DFT results

4H-SiC (space group P63mc), interstitial Pt, 4H polytype, charge -1, spin 1/2, about C1 symmetry, nucleus: Pt with 3 C at 2.01 to 2.30 Å and 5 Si at 2.13 to 2.60 Å, part of the defect, 2.13 Å from the atom with the most spin by DD-PBE0 on HSE06 geometries -> N↑ − N↓ in the atom's Voronoi cell 0.003 electrons
monoclinic HfO2, pair made of a N-on-O substitution and an In-on-Hf substitution, charge -1, spin 1/2, on the O site with 3 Hf at a mean 2.08 Å, about C1 symmetry, nucleus: Hf with 6 O at 2.04 to 2.25 Å and 1 N at 2.16 Å, 2.16 Å from the atom with the most spin by DFT-HSE06 (remark: this charge is never the stable one) -> N↑ − N↓ in the atom's Voronoi cell -0.005 electrons, net s-electron spin within the atom's projector augmented-wave sphere -0.001 electrons, site-projected net spin of p character (PAW sphere) -0.001 electrons, d-orbital spin population in the atom's PAW sphere -0.008 electrons
monoclinic ZrO2 (space group P21/c, monoclinic), Pd-on-Zr substitution, charge +2, spin 1, about C1 symmetry, nucleus: Zr with 7 O at 2.03 to 2.33 Å, 2.33 Å from the atom with the most spin by r2SCAN on HSE06 geometries (remark: a lower, rearranged state exists) -> N↑ − N↓ in the atom's Voronoi cell -0.022 electrons
HfSiO4 (space group I41/amd, tetragonal), pair made of interstitial H and a Si-on-Hf antisite, charge 0, spin 1/2, about C1 symmetry, nucleus: Si with 3 O at 1.68 to 1.74 Å, part of the defect and with the most spin by PBEsol on HSE06 geometries (remark: this charge is never the stable one) -> N↑ − N↓ in the atom's Voronoi cell 0.523 electrons
HfZrO4 (space group Pc, monoclinic), pair made of an O-site vacancy and a La-on-Hf substitution, polar orthorhombic phase, Hf and Zr in alternate (001) planes, charge -2, spin 1/2, on the O site with 2 Hf and 1 Zr at a mean 2.11 Å, about C1 symmetry, nucleus: La with 7 O at 2.33 to 2.89 Å, part of the defect, 3.53 Å from the atom with the most spin by r2SCAN on HSE06 geometries -> N↑ − N↓ in the atom's Voronoi cell 0.114 electrons
diamond-cubic Ge (space group Fd-3m, cubic), pair made of a substitutional N impurity and a substitutional In impurity, at the measured lattice, charge -1, spin 1/2, about C3v symmetry, nucleus: Ge with 1 N at 2.06 Å and 3 Ge at 2.49 to 2.51 Å, with the most spin, mean of 3 alike by PBEsol on HSE06 geometries (remark: the cell is far too small for this state; sensitive to the k-mesh) -> N↑ − N↓ in the atom's Voronoi cell 0.052 electrons
ZrSiO4 (space group I41/amd, tetragonal), pair made of a P-on-Si substitution and a P-on-Si substitution, charge +1, spin 1/2, about Cs symmetry, nucleus: Si with 4 O at 1.61 to 1.63 Å, 3.65 Å from the atom with the most spin, mean of 2 alike by DFT-HSE06 (remark: this charge is never the stable one) -> N↑ − N↓ in the atom's Voronoi cell 0.005 electrons, site-projected net spin of p character (PAW sphere) 0.002 electrons, d-orbital spin population in the atom's PAW sphere 0.002 electrons
beta-Si3N4, Rh-on-Si substitution, charge -1, spin 1, about C1 symmetry, nucleus: Rh with 4 N at 1.91 to 2.05 Å, part of the defect and with the most spin by r2SCAN on HSE06 geometries -> N↑ − N↓ in the atom's Voronoi cell 1.221 electrons